{"compound": "TiCl2", "space_group": "Fm-3m", "method": "HSE06+D3(BJ)", "largest spin moment on one atom [μB]": 1.616}